Calculated properties

Crystal; Symmetry; System; Method; Remark; Result
cleavage of free NiCl(OH)⁺ into Ni(OH) and Cl with the charge retained on the Cl fragment; -; -; ωB97M-V//ωB97X-D3(BJ); not checked against measurements; dissociation energy at 0 K 6.27 eV
aluminium; Fm-3m; compression ∥ [111], all other σ_ij = 0; r²SCAN; -; "ΔV/V_0 at a compressive strain of 0.8% -0.3 %; ΔV/V_0 at a compressive strain of 2% -0.8 %; ΔV/V_0 at a compressive strain of 4% -1.5 %; ΔV/V_0 at a compressive strain of 6% -1.9 %; ΔV/V_0 at a compressive strain of 8% -2.3 %; ΔV/V_0 at a compressive strain of 10% -2.2 %"
bcc wolfram; -; vacancy-mediated Al diffusion on the W sublattice, path: the lowest for long-range travel; GGA-PBEsol; this method missed its lab check; "pressure derivative of the migration barrier, dE_m/dP 0.7 Å³; rate of change of the diffusion barrier with equibiaxial tensile strain in the (110) plane, lowest value over orientations -77 meV/%; maximum ∂E_m/∂ε_biax over orientations, (110) plane, tensile strain positive 55 meV/%; lowest (signed) strain coefficient of the migration energy among orientations, under uniaxial tension along [100] -11 meV/%; (∂E_m/∂ε)_max over orientations, uniaxial stress along [100], tension positive 2 meV/%"
gaseous SnCl2(NHtBu); -; name: (tert-butylamido)dichlorotin; ωB97M-V//ωB97X-D3(BJ); not checked against measurements; adiabatic electron affinity (AEA) 3.36 eV
Li2CuSn; F-43m; r2SCAN-relaxed structure; HSE06 + Boltzmann transport with a constant relaxation time; the same calculation in r2SCAN missed its lab check on Hall coefficients for a constant mean free path; low-field ordinary Hall constant at 295 K (positive if hole-like) 1.80 ×10⁻¹⁰ m³/C
interstitial O2 molecule in In2O3 (amorphous); -; site by a void, relaxed structure for q = 0: triplet O2, r(O–In) = 2.62 Å at one end, no O–metal bond at the other; HISS; "a learned potential made the glass; not checked against measurements, and a related check on crystals missed; one site in one model"; "E_c − ε(−2/0) 0.75 eV; E_c − ε(−1/0) 0.42 eV; E_c − ε(−2/−1) 1.09 eV"
a shorted capacitor of wurtzite Al0.75Sc0.25N (0001) between Mo(110) electrodes; -; 8 cation planes thick, ordered alloy with zigzag chains of the rarer cation, bcc Mo strained to fit the film, abrupt single-domain model, at the interface that the polarization points toward; r2SCAN+rVV10; "not checked against measurements; the electrode is strained by up to 6.3%"; "area-normalised count of contacts from film scandium to electrode molybdenum 12.5 per nm²; min. contact length (film Sc to electrode Mo) 2.85 Å; avg. contact length, film Sc to electrode Mo 3.33 Å"
amorphous HfO2 between Ru(0001) electrodes; -; "O atom (bonded to 3 Hf at 2.04 to 2.23 Å; 5.2 Å into the amorphous HfO2 from the electrode's outer plane) in a stack"; LAK ΔSCF on r2SCAN geometries; "atoms' shifts narrowly missed their lab check; one small model of the interface; the stack has a lower, rebuilt form; the oxide's binding energies are probably too high"; XPS binding energy of O 1s with respect to the Fermi level, calibrated to a single experimental line 529.99 eV
zinc-blende aluminium arsenide; -; Cr substitutional on Al, using elemental reference phases for the atomic chemical potentials; r2SCAN with HSE06 band edges; not checked against measurements; "formation energy with the Fermi level at midgap 1.90 eV; defect charge state q (E_F at midgap) 0.00 e"
Zr3Cu4Si4; Immm; crystal structure from r²SCAN, cell edges a, b, c in order of increasing length; PBEsol + Boltzmann transport with a constant mean free path; the same calculation in r2SCAN missed its lab check; "apparent carrier concentration from the magnitude of the mean Hall coefficient at 295 K 2.34 ×10²² cm⁻³; μ_Hall/ℓ (T = 295 K, MFP ℓ in nm) 1.47 cm²/Vs"
a-SiO2 (4.1 OH/nm²); -; "H2 adsorbed on a full inhibitor layer of (diethylamino)trimethylsilane (bound by SiMe3(NEt2) + H* → SiC3H9* + C4H11N; 2.8 per nm²), 1.45 nm² of surface per supercell"; r2SCAN+rVV10; "one patch of a glass that a learned potential made; the slab has a lower form"; "Δμ per cell on adsorption (positive for positive end outward) 0.01 e Å; ZPVE contribution to the adsorption energy 0.01 eV; entropy change on adsorption (harmonic approximation, 250 °C, 1 bar) -41 J/(mol K)"
clean Si(001)-2×1, strained by +3.0% in its plane; -; "reaction P (second layer) + Si (top layer) → P (top layer) + Si (second layer) (direct exchange between the top two layers; the two bonded atoms swap places directly, with no adatom or vacancy to help), 2.51 nm² cell"; r2SCAN+rVV10; "not checked against measurements; a bare dimer is flat rather than buckled in some state; on this stretched face a flat dimer may be lower"; reaction energy -0.74 eV